Computed values

Crystal; Symmetry; Case; Method; Remark; Result
monoclinic hafnia; #14; W_Hf–C_O complex, global-minimum configuration found for each charge state; DFT-r2SCAN; "the supercell may bias an open shell's anisotropy; not checked against measurements"; "lowest principal value of the elastic dipole (positive if it expands the crystal) (charge -1, Fermi level at the valence band top) -3.8 eV; middle principal value of the elastic dipole (positive if it expands the crystal) (charge -1, Fermi level at the valence band top) 5.7 eV; highest principal value of the elastic dipole (positive if it expands the crystal) (charge -1, Fermi level at the valence band top) 8.7 eV"
amorphous In-Ga-Zn oxide (In:Ga:Zn = 3:1:1); -; "O atom (bonded to 1 In, 1 Ga and 2 Zn; 2.98 Å from the defect) at an O vacancy with one H 3.6 Å away (charge -1; as H on metal; the missing O was bonded to 3 In; the metals nearest to the vacant site are Ga at 1.7 Å, In at 1.7 Å, In at 2.3 Å, In at 3.1 Å and In at 3.1 Å)"; LAK on r²SCAN geometries; "such values missed their lab check; a learned potential made the glass; it may ionize in a larger cell; metals trap two of the electrons, and in HSE06 such forms are almost never as stable as charge +1"; quadrupole coupling C_Q of ¹⁷O -2.28 MHz
the reaction Si2H6* → 2 SiH3* on Si-terminated tetragonal MoSi2(112) precovered with 5.6 I per nm²; -; 1.24 nm² cell; harmonic transition-state theory on r²SCAN+rVV10//rev-vdW-DF2; "the same calculation in rev-vdW-DF2 missed its lab check on clean surfaces' barriers; the surface itself rearranges; the barrier may be far too high, as the path may not begin at the reactant's lowest pose; the layer rearranges into a higher form than its reference, and a lower one may exist; the search may have missed a lower arrangement of the layer"; "log10 of the forward rate constant in s⁻¹ (200 °C) -8.1; log10 of the forward rate constant in s⁻¹ (300 °C) -4.8; log10 of the forward rate constant in s⁻¹ (400 °C) -2.4; log10 of the backward rate constant in s⁻¹ (300 °C, per site at unit coverages) -2.0"
AlH(CH3)2* → AlH(CH3)* + CH3* on acac-precovered (2.5 nm⁻²) Al/Sc-terminated Al3Sc(111); -; 2.03 nm² cell, acac: acetylacetonate; harmonic transition-state theory on RPBE//rev-vdW-DF2; -; "log10 of the forward rate constant in s⁻¹ (200 °C) 8.2; log10 of the forward rate constant in s⁻¹ (300 °C) 8.9; log10 of the forward rate constant in s⁻¹ (400 °C) 9.4; log10 of the backward rate constant in s⁻¹ (300 °C, per site at unit coverages) 8.9; log10 of the reaction probability per collision from the gas (300 °C, if the layer doesn't block it) -4.2"
LuSi; Cmcm; off-center Cl on Lu's site; r²SCAN + defect scattering theory; "not checked against measurements; another form may be the real one"; "residual resistivity in the dilute limit (averaged over directions) 72.3 μΩ cm per at.%; residual resistivity in the dilute limit (along a) 121 μΩ cm per at.%; residual resistivity in the dilute limit (along b) 78.7 μΩ cm per at.%; residual resistivity in the dilute limit (along c) 17.5 μΩ cm per at.%"
non-crystalline Al2O3 carrying 7.2 fluorine atoms per nm² of surface; -; O atom (bonded to C, and to Al of the surface) of intact adsorbed W(CO)6, areal coverage of 0.90 per square nanometer; HSE06 ΔSCF on r²SCAN+rVV10 geometries; "its lab check passed, but had no case like this; one small patch, and a learned potential made the glass; the surface is metastable, as it has a lower form"; "core-level O 1s binding energy (from the vacuum level of the adsorbate-free surface, calibrated to one measured line) 540.32 eV; core-level O 1s binding-energy shift (relative to the substrate's own line) 2.60 eV"
wurtzite aluminum nitride; #186; Cr_Al center, charge +2, spin 1/2, about Cs symmetry, nucleus: N with 1 Cr at 1.80 Å and 3 Al at 1.97 to 1.99 Å, 1.8 Å from the atom with the most spin, mean of 2 alike; PBEsol on HSE06 geometries; -; "isotropic ¹⁴N hyperfine coupling a -3.22 MHz; axial ¹⁴N hyperfine coupling b (A∥ = a + 2b) 2.13 MHz; quadrupole coupling eQVzz/h of ¹⁴N -0.77 MHz; net spin on the atom (in its Voronoi cell) 0.004 electrons"
hydroxylated wurtzite ZnO(0001) surface with 5.6 OH per nm² in bridge sites; -; "surface O atom (bonded to 3 Zn, and to In of the adsorbate; level with the adsorbate-free surface's top heavy atom; one of 2 alike) beside the adsorbed product of the step O-H* + O-InMe2* → (O)2InMe* + CH4 (earlier: InMe3 binds at O-H and loses Me as CH4), areal coverage of 0.92 per square nanometer"; r²SCAN on r²SCAN+rVV10 geometries; "the slab has an unscreened polarization field; the product may have lower forms"; "Bader charge of O (ground state) -1.29 e; Bader charge of O (with the core hole, counting its charge) -0.81 e; range of the initial-state O 1s shifts over the like atoms (highest less lowest) 0.11 eV"
bare Si0.5Ge0.5(100)-p(2×2) with asymmetric dimers; -; one impact of a neutral 50 eV Ar atom, incident along the normal, aimed at a point 0.1 Å from the highest Si atom, on a line that passes 0.10 Å from Si 0.9 Å below the top and 1.97 Å from Ge 3.1 Å below the top, slab at 0 K, at the moment of the greatest force on the projectile; r²SCAN+rVV10 on r²SCAN geometries; "not checked against measurements; one trajectory, not a mean"; potential energy (relative to the slab at rest and the projectile far away) 23.28 eV
SiH(NMe2)3 adsorbed on α-cristobalite SiO2(101) with 4.9 F per nm²; -; undissociated, 0.61 molecules/nm²; HSE06-D3//r²SCAN+rVV10; not checked against measurements; adsorption energy (negative if bound) -0.66 eV
α-quartz GeO2; P3121; Hf on Ge's site next to P on Ge's site, charge 0, spin 1/2, about C1 symmetry, nucleus: O with 2 Ge at 1.73 to 1.77 Å, 1.77 Å from the atom with the most spin; r²SCAN on HSE06 geometries; "this charge is never the stable one; in a test radical the isotropic part was over 25% off the all-electron value"; "isotropic ¹⁷O hyperfine coupling a -107 MHz; axial ¹⁷O hyperfine coupling b (A∥ = a + 2b) -12.6 MHz"
Fe(110) with an adatom; -; reaction FeCl2* + PMe3(g) → FeCl2(PMe3)* at the added Fe atom (originally bonded to 4 Fe), 1.44 nm² cell; r²SCAN+rVV10; "not checked against measurements; a ligand lies nearer to the terrace than to the adatom; a state may be metastable"; reaction energy of the ligand's uptake -1.80 eV
Si2CN4; Aea2; interstitial Pt; DFT-HSE06; "a lower state may be missing; spin-orbit coupling matters here, and is left out; less sure for a partly filled d or f shell; a charge may not be stable; the carriers may be the host's own; the host's gap may be too narrow; this method missed its lab check"; "transition level above valence band (-2/-4) 5.64 eV; transition level below conduction band (-2/-4) 0.14 eV"
bixbyite dysprosia; -; Li_Dy center, at the 8a Wyckoff position with 6 O nearest neighbours, average distance 2.28 Å; DD-RSH-CAM; -; "zero phonon line (electron capture at charge -1) 4.27 eV; relaxation energy (electron capture at charge -1) 1.35 eV; mean phonon energy (electron capture at charge -1) 46 meV; lower bound on the Huang Rhys factor (electron capture at charge -1) 29.2; classical barrier to nonradiative capture (electron capture at charge -1) 1.58 eV; emission peak if radiative (electron capture at charge -1) 2.92 eV"
niobium arsenide; #109; unsupported 0.69-nm-thick nanosheet with (100) faces, made, slab of 4 atomic layers, ordered F adlayer (2.4 atoms/nm²) on the top surface, 300 K, transport along [010]; PBEsol on rescaled r²SCAN geometries; "not checked against measurements; a slightly lower magnetic state may exist"; "ballistic conductance per width 3.16 G₀/nm; ballistic conductance per cross-sectional area 0.356 ×10¹⁵ S/m²; ratio to the bulk's ballistic conductance per area 6.56; ratio to the bulk's conductivity (at the same constant relaxation time) 2.93"
m-zirconium dioxide; -; Ta_Zr–Mg_Zr complex, charge -2, spin 1/2, about C1 symmetry, nucleus: Zr with 7 O at 2.07 to 2.26 Å, 3.47 Å from the atom with the most spin; PBEsol on HSE06 geometries; not checked against measurements; quadrupole coupling eQVzz/h of ⁹¹Zr -21.5 MHz
diffusion of the pair of substitutional Cl and a vacancy on Si sites along the coincidence interface of C54 TiSi2(001) with Si-terminated 3C-SiC(111); -; 3:7 commensurate surface cells, twist angle 10.7°, in-plane strains of 1.6% and 1% in SiC, axes chosen so that a < b < c; RPBE; "the same calculation in r2SCAN missed its lab check; an idealized interface"; "migration barrier (along [110]) 2.62 eV; migration barrier (in the plane, perpendicular to [110]) 2.62 eV; migration barrier in the easiest direction minus the bulk's 1.50 eV; migration barrier in the easiest direction minus the bulk's, plus the segregation energy -1.29 eV"
Ir(cyclo[CCH2CH2CHCHCH2CH2CH])(MeCp)* → Ir(MeCp)* + cyclo[CCH2CH2CHCHCH2CH2CH]* on Ir(100); -; -; harmonic transition-state theory on rev-vdW-DF2; "this method missed its lab check on barriers; an adsorbate's ring lies on the surface, and has nearly left its metal; a much lower path may exist; no saddle, and the path may rise further"; "log10 of the forward rate constant in s⁻¹ (200 °C) 2.4; log10 of the forward rate constant in s⁻¹ (300 °C) 4.4; log10 of the forward rate constant in s⁻¹ (400 °C) 5.8"
gaseous Ga(NHtBu)2; -; name: bis(tert-butylamido)gallium; ωB97M-V//ωB97X-D3(BJ); not checked against measurements; adiabatic ionization energy 5.78 eV
disilicon dinitride oxide; #36; C_N–Al_Si complex, in the q = 0 charge state; DFT-r2SCAN; such values missed their lab check; "initial-state Si 2p binding-energy shift from the perfect crystal (one atom 3.6 Å from the defect's centre) -0.16 eV; initial-state N 1s binding-energy shift from the perfect crystal (one atom 3.7 Å from the defect's centre) 0.47 eV; initial-state N 1s binding-energy shift from the perfect crystal (one atom 3.8 Å from the defect's centre) 0.16 eV"
SiH3SiHSiH3 adsorbed on Si-terminated C54-TiSi2(111) precovered with 3.9 (Cp) per nm²; -; 1.82 nm² cell; rev-vdW-DF2; "the layer rearranges into a higher form than its reference, and a lower one may exist; the layer has a lower arrangement that the search missed"; "shortest bond from adsorbate Si to surface Si 2.49 Å; shortest bond from adsorbate Si to surface Ti 2.58 Å; shortest bond from adsorbate H to surface Ti 1.82 Å; longest Si-H bond length within the adsorbate 1.72 Å; longest Si-Si bond length within the adsorbate 2.43 Å"
N impurity replacing O at the 180° DW on (010) in the polar o-phase (Pca2_1) of Hf0.5Zr0.5O2; -; no sign change of the tetragonal order parameter at the wall, polar sheets in register, layer-by-layer cation order along c, charge -1 defect at (x, y, z) = (0.25, 0.25, 0.25) of the nonpolar parent cell, 4-fold O site, one every 53 Å² of wall, O remains in its metal tetrahedron during wall migration; LDA on r²SCAN+rVV10 geometries; "not checked against measurements; uncorrected for its images' field, which can attract the wall; may be far too low, as this method favours a form midway through the step"; "barrier for the wall to step through the defect (easier direction) 0.080 eV; barrier for the wall to step through the defect (harder direction) 0.300 eV"
cerium dioxide; #225; cubic fluorite, shear plane (001), shear direction [100], all other σij = 0; DFT-PBEsol; "not checked against measurements; in r2SCAN an instability sets in before the peak"; engineering shear strain at the peak stress 42 %
the aqueous cleavage of the Hf-O bond of Hf(OH)3-OAl(OH)2(H2O) (a cluster model of doped or mixed HfO2) by HF2⁻; -; 3 further explicit waters, etchant at 1 mol/L, a path on which the metal first binds the new group; r²SCAN-D4/SMD//B3LYP-D4; "this method missed its lab check; the metal has fewer neighbors than in many solids, so may react far more easily than its film; the metal may hold too few waters; ωB97M-V's barriers on metals are below measured ones; forms with a further bridge, which can be much lower, were left out"; "Gibbs energy barrier at 25 °C (largest rise from the reactants or any minimum reached first) 38.8 kJ/mol; log10 of the Eyring rate per bond in s⁻¹ (25 °C, 1 mol/L of etchant) 6.0"
osmium; #194; cleavage along the (0001) plane, bulk interplanar distance at the cut d = 2.16 Å; DFT-r2SCAN; -; "density of broken bonds 46.2 per nm²; longitudinal elastic stiffness along the plane's normal 882 GPa"
•Ge≡Ge3 defect near the HfO2/Ge(001) interface; -; 0.7 Å into the Ge from interface 2, the lower (001) face of Ge against HfO2, total charge 0, reaction: Ge-H + H′2 → Ge-H′ + HH′; HSE06 + transition-state theory with a kT/h prefactor; "one path at one site in one model; an end point may not be fully relaxed; more than one step, with one saddle converged; not checked against measurements"; "log10 of the zero-point-corrected reverse rate per second (at 125 °C) -2.8; log10 of the zero-point-corrected reverse rate per second (at 400 °C) 3.8"
Cu; Fm-3m; in shear on (001) along [110], other stresses relaxed; DFT-r2SCAN; past the first instability in r2SCAN; strain energy (at 14% shear strain) 54.2 meV/atom
Si; Fd-3m; Te on Si's site at the perfect 60° dislocation, Burgers vector 1/2⟨110⟩, line along ⟨110⟩, glide plane (111), core structure: glide set, with a 5/7 ring and its core atoms paired along the line, one defect per 15.4 Å of line; DFT-r2SCAN; this method missed its lab check; "binding energy to the dislocation (positive if they attract, charge +2) 0.55 eV; binding energy to the dislocation (positive if they attract, charge +1) 0.99 eV; binding energy to the dislocation (positive if they attract, charge 0) 1.29 eV"
amorphous indium gallium oxide with an atomic In:Ga ratio of 1:2; -; "In atom (bonded to 5 O and 1 H; to 6 O without the defect; 2.31 Å from the defect) at an O vacancy holding one H (charge +1; as H on metal; the missing O was bonded to 3 In and 1 Ga; nearest metals Ga at 1.9 Å, In at 2.1 Å, In at 2.3 Å, In at 2.7 Å and In at 3.6 Å)"; DFT-r2SCAN; "not checked against measurements; a learned potential made the glass; without the cell's charged background, about 0.2 eV higher per unit of positive charge; with the core hole its sign may differ"; "initial-state In 1s binding-energy shift (relative to its element's mean in the defect-free film) 0.17 eV; initial-state In 1s binding-energy shift (relative to the same atom without the defect) 0.17 eV"
Ag at the Σ9 (221)[1-10] symmetric tilt grain boundary in fcc Rh; -; one solute atom per 0.87 nm²; RPBE; only its sign in r2SCAN was checked against measurements; Rice-Wang change in the work of separation per solute atom (negative if embrittling) (solute at its most stable site on either fracture surface) -1.11 eV
N on Si's site with added H near the interface of SiO2 on Si(001) (model 2); -; 0.8 Å into the amorphous SiO2 from interface 1; TASK; "one site in one model; one charge is only metastable; includes a wider rearrangement of the stack; its depth differs with its charge; the same calculation in HSE06 missed its lab check"; "transition level above valence band of Si (0/-1) 3.84 eV; transition level above valence band of Si (0/-2) 2.38 eV"
O vacancy in the interfacial region between an amorphous Al2O3 film and the ZnO(11-20) substrate; -; 0.6 Å from interface 2 on the ZnO side, at a site with 1 Al and 3 Zn nearest neighbours; DFT-r2SCAN; "one site in one model; one charge is only metastable; the same calculation in HSE06 missed its lab check"; "transition level above valence band of ZnO (+2/+1) 1.71 eV; transition level above valence band of ZnO (+2/0) 1.51 eV; transition level above valence band of ZnO (+1/0) 1.31 eV"